{"compound": "PbCrPaO6", "space_group": "P312", "method": "r2SCAN shifted to the HSE06 gap", "direct optical absorption onset E_onset at 1 μm⁻¹ [eV]": 3.37, "calculated onset energy in excess of the band gap Eg [eV]": 0.51, "direct optical absorption onset E_onset at 10 μm⁻¹ [eV]": 3.60, "α_dir(589 nm) [per μm]": 0.00, "ideal solar cell efficiency for a 0.5 μm thick absorber with direct absorption only [%]": 1.9}
{"compound": "CaVF5", "space_group": "C2/c", "method": "r2SCAN+U shifted to the HSE06 gap", "direct optical absorption onset E_onset at 1 μm⁻¹ [eV]": 6.29, "calculated onset energy in excess of the band gap Eg [eV]": 2.62, "direct optical absorption onset E_onset at 10 μm⁻¹ [eV]": 6.34, "α_dir(589 nm) [per μm]": 0.00, "ideal solar cell efficiency for a 0.5 μm thick absorber with direct absorption only [%]": 0.1}